{"compound": "Mo3S2Te6W", "space_group": "Pm", "system": "Bi_Mo center (site 3 of 3), site fraction 1/6", "method": "optB88-vdW", "DOS within ~0.4 eV of EF [states/eV per atom]": 0.378}
{"compound": "AlCu3La2", "space_group": "P63/mmc", "method": "DFT-PBEsol", "lowest zone-center optical phonon frequency (negative if imaginary) [1/cm]": 57.88}
{"compound": "AlAs5BGa3", "space_group": "Imm2", "system": "(100) surface, 7.7 Å thick film", "method": "DFT (r2SCAN)", "average nearest-neighbor distance ⟨dNN⟩ [Å]": 2.326, "film thickness measured between the outermost atomic centers [Å]": 6.934, "separation of the closest pair of atoms [Å]": 2.030}
{"compound": "Au3BiMg2", "space_group": "P4/mmm", "system": "(110) surface, 4.7 Å thick film", "method": "HSE12s", "remark": "doubtful: it includes the strain energy of another functional's geometry", "surface energy γ [J/m²]": 0.6}
{"compound": "AlAs2Ga8InP8", "space_group": "C2", "method": "SOGGA", "remark": "doubtful: it includes the strain energy of another functional's geometry", "Ga4AlAsP4–Ga4InAsP4 mixing energy (Imm2 endmembers as reference) [meV atom⁻¹]": -0.771}
{"compound": "Al3Rh", "space_group": "Pnma", "method": "PET-OMat-S (machine-learned potential)", "B0 [GPa]": 124}
{"compound": "AgCu2", "space_group": "P-3m1", "system": "(11-20) surface, 6.7 Å film", "method": "DFT (r2SCAN)", "remark": "doubtful", "WF [eV]": 4.2}
{"compound": "GaIn3La3", "space_group": "P-1", "system": "N_i× center, calculated in a cell of 28 atoms", "method": "hybrid DFT (HSE06)", "DOS within ~0.4 eV of EF [states/eV per atom]": 0.600}
{"compound": "Mo2S3Se3Ta", "space_group": "Cm", "method": "rev-vdW-DF2", "enthalpy of formation [eV/atom]": -0.9}
{"compound": "Cd2Hg3Se2TeS2", "space_group": "Pm", "method": "hybrid DFT (HSE06)", "remark": "doubtful: it includes the strain energy of another functional's geometry", "Cd2Hg3Se2Te3–Cd2Hg3Se2S3 mixing energy (R3m endmembers as reference) [meV atom⁻¹]": 18.12}
{"compound": "AlAsGa6P6", "space_group": "R3m", "method": "DFT (LDA)", "calculated largest gap near EF [eV]": 1.175, "calculated ε(lowest unoccupied) − ε(highest occupied) [eV]": 1.175}
{"compound": "Pt2S4Te2V", "space_group": "P-1", "system": "Te_V× center, relative to the pure elements, supercell of 36 atoms", "method": "r2SCAN+D3(BJ)", "E_f [eV]": 2.6}